Q: What does DFT-PBE give for a free-standing 2D crystal of monoclinic ordered W0.25Mo0.75O3 (space group Cm, No. 8) (layer number N = 1) (remark: doubtful)?
A: The electron affinity (EA) is 7.43 eV.

Q: What does HSE06@PBE give for 4H-zinc sulfide (11-20) (slab thickness = 5.8 Å)?
A: The electron affinity (EA) is 3.27 eV.
In the lab, ZnS (zincblende, F-43m) shows an electron affinity of 3.9 eV.

Task: estimate the DFT-HSE06 result for a neutral Sn vacancy in a sheet of tin diselenide (with +1.5% equibiaxial in-plane strain applied to a 36-atom cell).
Answer: electron affinity (EA) 5.12 eV

Q: What does DFT-r2SCAN give for rhombohedral ordered Hg0.5Zn0.5Se0.5Te0.5 (11-20) (space group R3m, No. 160) (slab thickness = 4.3 Å)?
A: The electron affinity (EA) is 3.65 eV.

Task: estimate the DFT-PBE result for alpha-cristobalite silica (001) (space group P4_32_12, No. 96) (slab thickness = 8.8 Å).
Answer: electron affinity (EA) 4.35 eV
Measurements on SiO2 (amorphous) find an electron affinity of 0.9 eV (300 K, approximate).

Q: What does PBE+D4 give for rhombohedral ordered Ga0.5Al0.5N (11-20) (space group R3m, No. 160) (slab thickness = 4.7 Å)?
A: The electron affinity (EA) is 3.91 eV.

Q: What does PBE+rVV10L give for a free-standing 2D crystal of rhombohedral ordered AlSe0.5S0.5 (space group R3m, No. 160) (2 monolayers) (remark: doubtful)?
A: The electron affinity (EA) is 4.09 eV.

Task: estimate the DFT-HSE06 result for a free-standing 2D crystal of Bi2SSeTe (remark: doubtful).
Answer: electron affinity (EA) 4.88 eV

Q: What does DFT-r2SCAN give for orthorhombic LaOS (110) (space group Cmce, No. 64) (slab thickness = 8.0 Å)?
A: The electron affinity (EA) is 1.61 eV.

Task: estimate the PBE+D3(BJ) result for a sheet of GaS (space group P63mc) (2 layers).
Answer: electron affinity (EA) 3.91 eV

Q: What does DFT-r2SCAN give for rhombohedral calcium cyanamide (11-20) (space group R-3m, No. 166) (slab thickness = 3.7 Å)?
A: The electron affinity (EA) is 1.56 eV.

Task: estimate the PBE0@PBE result for a film, in (001) orientation, of yttrium nitride (thickness of about 15 Å, with substitution of the outermost Y by La) (remark: doubtful).
Answer: electron affinity (EA) 1.20 eV

Q: What does DFT-HSE06 give for monoclinic scandium aluminate (100) (space group C2/m, No. 12) (slab thickness = 12.5 Å)?
A: The electron affinity (EA) is 1.53 eV.

Task: estimate the DFT-PBEsol result for monoclinic Al2Ga2O8Si (001) (space group C2/m, No. 12) (slab thickness = 7.5 Å).
Answer: electron affinity (EA) 5.06 eV

Q: What does DFT-PBEsol give for a film, in (10-10) orientation, of Al5GaN6 (approximately 9 Å in thickness, {11-20}-oriented in the parent hexagonal frame, boron in place of the outermost aluminum)?
A: The electron affinity (EA) is 3.03 eV.

Q: What does HSE06+D3(BJ) give for a neutral Te vacancy (site 2 of 3) in a sheet of Bi4SeTe5 (20-atom cell) (remark: doubtful)?
A: The electron affinity (EA) is 4.29 eV.